{"compound": "amorphous In-Ga oxide (In:Ga = 1:1)", "system": "In atom (bonded to 4 O; 2.45 Å from the defect) at interstitial H (charge +1; as a hydroxyl; nearest metals In at 2.4 Å, Ga at 2.4 Å, Ga at 2.5 Å, In at 2.6 Å and In at 3.8 Å)", "method": "r²SCAN", "remark": "such values missed their lab check, which had only other elements; a learned potential made the glass", "quadrupole coupling C_Q of ¹¹⁵In [MHz]": -226, "field-gradient asymmetry η": 0.50}
{"compound": "gas-phase ligand exchange Rh(acac)(cod) + SiH(CH3)3 → RhH(cod) + Si(CH3)3(OC(CH3)(CHC(CH3)(O)))", "system": "acac: acetylacetonate, cod: 1,5-cyclooctadiene", "method": "ωB97X-D3(BJ)", "activation entropy at 298 K and 1 bar (from separated reactants, singlet path) [J/(mol K)]": -179.7, "zero-point contribution to the activation enthalpy (from separated reactants, singlet path) [kJ/mol]": 3.4}
{"compound": "dissociation of adsorbed NH₃ into adsorbed NH₂ and H on AlCl-precovered Al/Co-terminated CoAl(110) (6.6 AlCl/nm²)", "system": "0.91 nm² cell", "method": "RPBE//rev-vdW-DF2", "remark": "any barrier to entering the layer is left out", "energy of the transition state relative to the gas-phase reactant [eV]": 0.95}
{"compound": "In on Si's site near the interface of pseudomorphic Si0.75Ge0.25 on Si(001)", "system": "3.4 Å into the Si0.75Ge0.25 from interface 1", "method": "r²SCAN", "remark": "one site in one model; shallow levels aren't counted", "stable charge across the gap of Si0.75Ge0.25 [e]": -1}
{"compound": "wurtzite aluminum nitride", "space_group": "P6₃mc, No. 186", "system": "Li_Al-Ti_Al pair, charge 0, spin 1/2, about Cs symmetry, nucleus: N with 3 Al at 1.82 to 1.84 Å and 1 Li at 1.94 Å, 3.33 Å from the atom with the most spin, mean of 2 alike", "method": "PBEsol on HSE06 geometries", "isotropic ¹⁴N hyperfine coupling a [MHz]": 3.53, "axial ¹⁴N hyperfine coupling b (A∥ = a + 2b) [MHz]": 3.91, "net spin on the atom (in its Voronoi cell) [electrons]": 0.081}
{"compound": "monoclinic hafnium oxide", "space_group": "P2₁/c, No. 14", "system": "Sr_Hf-V_O pair, charge +1, spin 1/2, on the O site with 3 Hf at a mean 2.08 Å, about C1 symmetry, nucleus: Sr with 7 O at 2.29 to 3.08 Å, part of the defect, 2.34 Å from the atom with the most spin", "method": "PBEsol on HSE06 geometries", "remark": "this charge is never the stable one; the isotropic part lacks core polarization", "isotropic ⁸⁷Sr hyperfine coupling a [MHz]": -5.82, "axial ⁸⁷Sr hyperfine coupling b (A∥ = a + 2b) [MHz]": -4.11}
{"compound": "the aqueous cleavage of the Si-O bond of Si(OH)3-OSi(OSiH3)3 (a cluster model of SiO2) by water", "system": "3 further explicit waters, in pure water, associative path", "method": "PBE0-D3(BJ)/SMD//B3LYP-D4", "remark": "this method missed its lab check", "Gibbs energy barrier at 25 °C (largest rise from the reactants or any minimum reached first) [kJ/mol]": 78.3, "log10 of the Eyring rate per bond in s⁻¹ (25 °C, in pure water)": -0.9}
{"compound": "vicinal Ru(101̄5) surface covered by a layer of atomic N", "system": "4.9 N atoms/nm²", "method": "BEEF-vdW on rescaled rev-vdW-DF2 geometries", "remark": "the same calculation in rev-vdW-DF2 missed its lab check on pure metals", "mean adsorption energy per N atom (N taken from gaseous NH3 minus 3/2 H2, negative if exothermic) [eV]": 0.08}
{"compound": "glassy Ga₂O₃", "system": "O atom (bonded to 3 Ga; 3.50 Å from the defect) at an O vacancy (charge +2; the missing O was bonded to 3 Ga; nearest metals Ga at 1.8 Å, Ga at 2.1 Å, Ga at 2.4 Å, Ga at 2.8 Å and Ga at 3.3 Å)", "method": "r²SCAN", "remark": "not checked against measurements; a learned potential made the glass; the structure isn't a minimum in HSE06; includes a lasting rearrangement of the glass; without the cell's charged background, about 0.2 eV higher per unit of positive charge; with the core hole its sign may differ", "initial-state O 1s binding-energy shift (relative to its element's mean in the defect-free film) [eV]": 0.02, "initial-state O 1s binding-energy shift (relative to the same atom without the defect) [eV]": 0.02}
{"compound": "ZrO2", "space_group": "P42/nmc", "system": "tetragonal structure, in tension along [110], other stresses relaxed", "method": "r²SCAN", "remark": "past the first instability in r2SCAN", "true tensile stress (at 5% tensile strain) [GPa]": 20.2, "true tensile stress (at 7.5% tensile strain) [GPa]": 29.1, "true tensile stress (at 10% tensile strain) [GPa]": 37.2, "true tensile stress (at 12.5% tensile strain) [GPa]": 44.9, "true tensile stress (at 15% tensile strain) [GPa]": 51.9, "true tensile stress (at 17.5% tensile strain) [GPa]": 58.3}
{"compound": "amorphous SiOCN with 11 at.% H (Si₄₀O₄₀N₁₈C₁₀H₁₄ model)", "system": "reaction Si-O + HBr → Si-Br + H-O of one molecule with one Si-O bond, at one 1.67 Å bond picked for a low product, with the attacked Si bonded to 3 O and 1 C, and the leaving O to 2 Si at an angle of 153° to the bond", "method": "PBE0-D3(BJ) on r2SCAN+rVV10 geometries", "remark": "the same calculation in r2SCAN+rVV10 missed its lab check on reaction energies; the glass is a bond-switching model", "reaction energy (from the free gas and the empty glass, negative if favourable) [eV]": -0.59}
{"compound": "silicon carbide (SiC)", "space_group": "F4̄3m, No. 216", "system": "F interstitial at the Si-core Lomer dislocation, Burgers vector 1/2⟨110⟩, line along ⟨110⟩, glide plane (001), core structure: 5/7 ring, one defect per 12.3 Å of line", "method": "r²SCAN", "remark": "this method missed its lab check in Si; the crystal between the cell's cores is strongly sheared", "binding energy to the dislocation (positive if they attract, Fermi level 0.34 eV above the valence band) [eV]": 4.95, "binding energy to the dislocation (positive if they attract, Fermi level 1.66 eV above the valence band) [eV]": 3.32}
{"compound": "Si DB backed by three O atoms near the Si(110)/SiO₂ interface", "system": "4.3 Å into the amorphous SiO2 from interface 2, total charge 0, reaction: Si-H + HF → Si-F + H2", "method": "HISS", "remark": "one path at one site in one model; the reactants have a lower arrangement; not checked against measurements", "energy of the initial state relative to the neutral passivated site alone and HF in the gas [eV]": 0.14}
{"compound": "(0001)-oriented β-Si₃N₄ with surface concentrations of 6.0 × 10¹⁴ NH₂/cm² and 6.0 × 10¹⁴ NH/cm²", "system": "C atom (in C5H5Ni; bonded to H, 2 C and Ni; one of 2 alike) of the adsorbed product of the step N-H* + NiCp2 → N-Ni(C5H5)* + CpH, coverage 0.67 per nm²", "method": "PBEsol ΔSCF on r2SCAN+rVV10 geometries", "remark": "its lab check passed, but had no case like this; the product may have lower forms", "core-level C 1s binding energy (from the vacuum level of the adsorbate-free surface, calibrated to one measured line) [eV]": 287.56}
{"compound": "wurtzite ZnO", "space_group": "P63mc", "system": "Al on Zn's site next to Na on Zn's site, charge 0, C1 symmetry, local vibrational mode: the highest of 7, mainly a stretch of O-Al", "method": "PBEsol at r2SCAN's lattice", "remark": "its lab check passed, but had no case like this", "harmonic wavenumber [cm-1]": 739}
{"compound": "ordered Ga₀.₈₇₅Al₀.₁₂₅As", "space_group": "F4̄3m, No. 216", "system": "Se_As center, an ordered alloy, on the 16e site with 1 Al + 3 Ga neighbours at a mean 2.45 Å, in the growth that favours it most, with chemical potentials relative to the elements of -1.45 eV for Se and -0.9 eV for As", "method": "r2SCAN with HSE06 band edges + a hydrogenic model with r2SCAN's band mass", "remark": "not checked against measurements", "formation energy with Fermi level at valence band top (charge 0) [eV]": 1.13}
{"compound": "C_i near the interface of nitrided SiO₂ with polar-face 4H-SiC", "system": "0.4 Å into the 4H-SiC from interface 1, the Si face, (0001), of 4H-SiC against nitrided SiO2, bonded to 4 Si at charge +2, bonded to 4 Si at charge -2", "method": "HSE", "remark": "one site in one model; the defect moves or rebonds away from this site", "net spin moment (charge state 0) [μB]": 2, "length of the C atom's shortest bond, to Si (charge state 0) [Å]": 1.862, "intrinsic atomic orbital (IAO) charge of the C atom (charge state 0) [e]": -1.06, "largest Hirshfeld spin of one atom, on C (charge state 0) [μB]": 0.86}
{"compound": "Al₃O₃N with an amorphous structure", "system": "one triplet O2 molecule", "method": "transition-state theory on PBE0-D3(BJ) on r2SCAN+rVV10 geometries", "remark": "not checked against measurements; a learned potential made the glass; the search can miss sites where the gas takes an electron or reacts; for the intact gas, which may also react with the glass; may be too low, as a cell with no path isn't counted; uncertain by an order of magnitude or more; a real film may be far more permeable; in some cells the gas reacts beyond the saddle, or the gas is partly an ion, which semilocal DFT favours, or some of the gas's spin passes to the glass, or the barrier is only a lower bound for its path, or a lower path may be missing", "log10 of the permeability in mol/(m s Pa) (dilute gas, 25 °C, median over 4 cells)": -100.3, "log10 of the permeability in mol/(m s Pa) (dilute gas, 200 °C, median over 4 cells)": -69.2, "log10 of the permeability in mol/(m s Pa) (dilute gas, 400 °C, median over 4 cells)": -53.3}
{"compound": "interstitial metal impurity, Sb, in hydrogenated amorphous Si with 10 at.% H", "system": "mean over cells' lowest sites", "method": "r2SCAN+rVV10 on r2SCAN geometries", "remark": "not checked against measurements; a learned potential made the glass; a charge between them is left out, as it didn't stay on the guest", "transition level above valence band (+1/-1) [eV]": 0.61}
{"compound": "NbF₅ on Si-terminated NbSi₂(101̄2) with a preadsorbed N(CH₃)₂ density of 3.3 × 10¹⁴ cm⁻²", "system": "1.53 nm² cell", "method": "r2SCAN+rVV10//rev-vdW-DF2", "remark": "the same calculation in rev-vdW-DF2 missed its lab check on clean surfaces; the surface itself rearranges; an adsorbed state may be short-lived; the search may have missed a lower arrangement of the layer", "adsorption energy (negative if bound) [eV]": -1.24}
{"compound": "F⁻ attack on a Hf(OH)₃-OHf(OH)₃ cluster representing HfO₂ with Hf–O bond rupture in aqueous medium", "system": "6 further explicit waters, etchant at 1 mol/L, a path on which the metal first binds the new group", "method": "ωB97M-V/SMD//B3LYP-D4", "remark": "this method missed its lab check; includes the metal's uptake of water; the metal may hold too few waters; forms with a further bridge, which can be much lower, were left out", "electronic energy of the reactant complex relative to the separated reactants [kJ/mol]": -203.3, "electronic energy of the first transition state relative to the separated reactants (Hf-F forms) [kJ/mol]": -170.5, "electronic energy of the intermediate relative to the separated reactants (with the bond whole and a new group other than water on the metal) [kJ/mol]": -228.6, "electronic energy of the second transition state relative to the separated reactants (Hf-O breaks) [kJ/mol]": -187.0, "electronic energy of the product complex relative to the separated reactants [kJ/mol]": -206.4}
{"compound": "gas-phase oxidative addition Ru(acac)2(CO) + CH3OH → RuH(CH3O)(acac)2(CO)", "system": "acac: acetylacetonate", "method": "ωB97X-D3(BJ)", "Hirshfeld charge on the Ru in the first reactant [e]": 0.49, "O-H distance (reacting bond in the second reactant) [Å]": 0.96, "O-H Mayer bond order (reacting bond in the second reactant)": 0.98, "Hirshfeld charge on the O in the second reactant [e]": -0.26}
{"compound": "HCOOH* → HCOO* + H* on Rh(211) precovered with 9.4 CO/nm²", "system": "1.07 nm² cell", "method": "optB88-vdW//rev-vdW-DF2", "remark": "the same calculation in rev-vdW-DF2 missed its lab check on clean surfaces' barriers", "activation barrier from the adsorbed reactant [eV]": 1.15, "reverse activation barrier from the separately adsorbed products [eV]": 0.81, "energy of the transition state relative to the gas-phase reactant [eV]": 0.36, "energy of the transition state less that on the clean surface, both relative to the gas [eV]": 1.01}
{"compound": "wurtzite gallium nitride", "space_group": "P6₃mc, No. 186", "system": "Li_Ga-Liᵢ pair, charge 0, spin 1/2, about Cs symmetry, nucleus: Li with 4 N at 1.85 to 2.29 Å, 1 Li at 2.03 Å and 3 Ga at 2.47 to 2.58 Å, part of the defect, 3.11 Å from the atom with the most spin", "method": "r2SCAN on HSE06 geometries", "isotropic ⁷Li hyperfine coupling a [MHz]": 5.77, "axial ⁷Li hyperfine coupling b (A∥ = a + 2b) [MHz]": 0.49, "quadrupole coupling eQVzz/h of ⁷Li [MHz]": -0.40, "net spin on the atom (in its Voronoi cell) [electrons]": 0.000}
{"compound": "amorphous InGaZnO_x (In/Ga/Zn molar ratio 1/3/6)", "system": "O atom (bonded to 1 Ga and 2 Zn; 3.99 Å from the defect) at an O vacancy holding two H (charge 0; as two H on metals; the missing O was bonded to 1 Ga and 3 Zn; nearest metals Ga at 1.6 Å, Zn at 2.1 Å, Zn at 2.2 Å, Zn at 2.7 Å and Zn at 3.4 Å)", "method": "r²SCAN", "remark": "such values missed their lab check; a learned potential made the glass", "quadrupole coupling C_Q of ¹⁷O [MHz]": 5.77, "field-gradient asymmetry η": 0.20}
{"compound": "diamond-cubic Ge", "space_group": "Fd-3m", "system": "Cr on Ge's site, at the measured lattice, charge -1, spin 3/2, about C3v symmetry, nucleus: Ge with 3 Ge at 2.42 to 2.46 Å and 1 Cr at 2.46 Å, 2.46 Å from the atom with the most spin, mean of 3 alike", "method": "PBEsol on HSE06 geometries", "remark": "may be spin-contaminated; sensitive to the k-mesh", "net spin on the atom (in its Voronoi cell) [electrons]": -0.055}
{"compound": "clean Mo(110) surface", "system": "band of the scissor of CH2 bonded to C and three Mo (one mode per cell) at the reacting site before the step Et* → CH2=CH2* + H* (earlier: Et is adsorbed alone), 1.1 nm² cell", "method": "r2SCAN+rVV10", "remark": "such values missed their lab check in r2SCAN+rVV10", "harmonic wavenumber [cm-1]": 1313, "harmonic wavenumber with D in place of H [cm-1]": 992}
{"compound": "gaseous VCp(OH)⁺", "system": "triplet, cation of: (cyclopentadienyl)(hydroxo)vanadium", "method": "ωB97X-D3(BJ)", "Hirshfeld charge on the V atom [e]": 0.67, "Hirshfeld charge on the cyclopentadienyl ligand [e]": 0.39, "Hirshfeld charge on the hydroxo ligand [e]": -0.06, "Hirshfeld spin population on the V atom": 1.99, "Hirshfeld spin population on the cyclopentadienyl ligand": 0.04, "Hirshfeld spin population on the hydroxo ligand": -0.03}
{"compound": "zinc-blende GaAs", "space_group": "F-43m", "system": "N on As's site next to Si on Ga's site, charge 0, spin 1/2, about Cs symmetry, nucleus: Ga with 4 As at 2.45 to 2.48 Å, 7.59 Å from the atom with the most spin, mean of 2 alike", "method": "HSE", "remark": "this charge is never the stable one; probably depends on the cell's size", "net spin on the atom (in its Voronoi cell) [electrons]": 0.018, "net s spin on the atom (in its PAW sphere) [electrons]": 0.009, "net p spin on the atom (in its PAW sphere) [electrons]": 0.006, "net d spin on the atom (in its PAW sphere) [electrons]": 0.001}
{"compound": "CH₃COH on Pt(111)", "method": "rev-vdW-DF2", "remark": "this method missed its lab check", "formation energy (against CH4(g), H2O(g) and H2(g)) [eV]": 1.20}
{"compound": "rearranged form of amorphous InGaZnO4 with OH", "system": "recoil ejection of OH from the surface, kick along the outward normal to the group OH as a whole, which has 2 O-Zn bonds to the surface and whose O lies 0.61 Å below the highest atom, 1.16 nm² cell at 0 K", "method": "r2SCAN+rVV10 on r2SCAN geometries", "remark": "not checked against measurements; a learned potential made the glass", "frozen-atom removal energy (to take neutral OH far away with every atom frozen) [eV]": 4.98}
{"compound": "antiparallel bilayer of H-WTe2 on ZrS2 sliding from AbC AcA to AbC BaB stacking", "system": "sites lettered from the bottom, anions in capitals, strained to a common lattice", "method": "LDA", "remark": "not checked against measurements; rough, as the gap is nearly or fully closed; the LDA lacks long-range dispersion", "interlayer binding energy (in AbC AcA stacking) [meV/Å²]": 16.77}